Simulation summary

Within r2SCAN+rVV10, a free-standing (010) film of 6 cation layers cut from polar orthorhombic (Pca21) HfO2 (polar axis c, bare) (remark: not checked against measurements) is found to have a cation Bader charge averaged over cation layer 1 on both sides (layer 1 = outermost) of 2.57 e, a cation Bader charge averaged over cation layer 2 on both sides (layer 1 = outermost) of 2.65 e and a cation Bader charge averaged over cation layer 3 on both sides (layer 1 = outermost) of 2.66 e.
Within r2SCAN+rVV10, a free-standing (112) film of 8 cation layers cut from tetragonal (P42/nmc) ZrO2 (indexed on a 3.6 × 3.6 × 5.2 Å cell, with 2 H2O taken up on each face per 37 Å² cell) (remark: not checked against measurements; it may have no barrier to the lower form; only metastable) is found to have a cation Bader charge averaged over cation layer 1 on both sides (layer 1 = outermost) of 2.69 e, a cation Bader charge averaged over cation layer 2 on both sides (layer 1 = outermost) of 2.68 e, a cation Bader charge averaged over cation layer 3 on both sides (layer 1 = outermost) of 2.69 e and a cation Bader charge averaged over cation layer 4 on both sides (layer 1 = outermost) of 2.68 e.
Within r2SCAN+rVV10, a free-standing (111) film of 5 cation layers cut from monoclinic (P21/c) Hf0.5Zr0.5O2 (Hf and Zr in alternate planes, with 3 H2O taken up on each face per 49 Å² cell) (remark: not checked against measurements; sensitive to the arrangement of H) is found to have a cation Bader charge averaged over cation layer 1 (layer 1 at the face with the higher vacuum level) of 2.67 e, a cation Bader charge averaged over cation layer 2 (layer 1 at the face with the higher vacuum level) of 2.66 e, a cation Bader charge averaged over cation layer 3 (layer 1 at the face with the higher vacuum level) of 2.66 e, a cation Bader charge averaged over cation layer 4 (layer 1 at the face with the higher vacuum level) of 2.67 e and a cation Bader charge averaged over cation layer 5 (layer 1 at the face with the higher vacuum level) of 2.67 e.